When BaIrPtS4O2 (space group C2) is calculated with DFT-r2SCAN (remark: doubtful: the cell and its end members may not have kept one structure), the enthalpy of mixing ΔH_mix from the P312 end members BaIrPtO₆ and BaIrPtS₆ is -0.613 meV per atom.